compound & case & theory & remark & result \\
\hline
adlayer of iPr-dad on Co/Si-terminated CoSi2(110) & 1.62 nm² cell, iPr-dad: 1,4-diisopropyl-1,4-diazabutadiene & rev-vdW-DF2 & not checked against measurements & average adsorption energy per adsorbate at a coverage of 0.6 nm⁻² (negative if bound) -2.69 eV; average adsorption energy per adsorbate at a coverage of 1.2 nm⁻² (negative if bound) -2.69 eV; average adsorption energy per adsorbate at a coverage of 1.9 nm⁻² (negative if bound) -2.32 eV; average adsorption energy per adsorbate at a coverage of 2.5 nm⁻² (negative if bound) -1.48 eV \\
NO adlayer on the Si-terminated C54 TiSi₂(111) surface & 1.36 nm² of surface per periodic cell & optB88-vdW//rev-vdW-DF2 & not checked against measurements & average adsorption energy per adsorbate at a coverage of 0.7 nm⁻² (negative if bound) -2.69 eV; average adsorption energy per adsorbate at a coverage of 2.9 nm⁻² (negative if bound) -2.67 eV; average adsorption energy per adsorbate at a coverage of 4.4 nm⁻² (negative if bound) -2.62 eV \\
an adlayer of PF3 on Co(0001) & 0.85 nm² cell & optB88-vdW//rev-vdW-DF2 & not checked against measurements; at best metastable in rev-vdW-DF2; a forced packing, past saturation & average adsorption energy per adsorbate at a coverage of 7.1 nm⁻² (negative if bound) -0.45 eV \\
NO/Pt(111) & 1.29 nm² of surface per periodic cell & r2SCAN+rVV10//rev-vdW-DF2 & - & average adsorption energy per adsorbate at a coverage of 0.8 nm⁻² (negative if bound) -2.18 eV; average adsorption energy per adsorbate at a coverage of 2.3 nm⁻² (negative if bound) -2.10 eV; average adsorption energy per adsorbate at a coverage of 4.7 nm⁻² (negative if bound) -1.94 eV; average adsorption energy per adsorbate at a coverage of 7.0 nm⁻² (negative if bound) -1.81 eV; average adsorption energy per adsorbate at a coverage of 9.3 nm⁻² (negative if bound) -1.70 eV; average adsorption energy per adsorbate at a coverage of 11.7 nm⁻² (negative if bound) -1.51 eV \\
1,3-cyclohexadiene adsorbed on Ru(101̄5) & 1.69 nm² cell, chd: 1,3-cyclohexadiene & rev-vdW-DF2 & not checked against measurements; a forced packing, past saturation & average adsorption energy per adsorbate at a coverage of 3.5 nm⁻² (negative if bound) -1.71 eV \\
adsorbed PF₃ on the Co/Si-terminated (100) surface of CoSi & 1.17 nm² of surface per periodic cell & optB88-vdW//rev-vdW-DF2 & not checked against measurements; at best metastable in rev-vdW-DF2; a forced packing, past saturation & average adsorption energy per adsorbate at a coverage of 6.0 nm⁻² (negative if bound) -1.32 eV \\
NO/Mo(110) & 1.12 nm² of surface per periodic cell & r2SCAN+rVV10//rev-vdW-DF2 & - & average adsorption energy per adsorbate at a coverage of 0.9 nm⁻² (negative if bound) -3.96 eV; average adsorption energy per adsorbate at a coverage of 3.6 nm⁻² (negative if bound) -4.05 eV; average adsorption energy per adsorbate at a coverage of 5.3 nm⁻² (negative if bound) -3.86 eV; average adsorption energy per adsorbate at a coverage of 7.1 nm⁻² (negative if bound) -3.62 eV; average adsorption energy per adsorbate at a coverage of 8.9 nm⁻² (negative if bound) -3.24 eV; average adsorption energy per adsorbate at a coverage of 10.7 nm⁻² (negative if bound) -2.99 eV \\
CH₃/RuSi(110), CsCl-type, Ru/Si-terminated surface & 0.97 nm² of surface per periodic cell & rev-vdW-DF2 & not checked against measurements & average adsorption energy per adsorbate at a coverage of 10.3 nm⁻² (negative if bound) -1.57 eV \\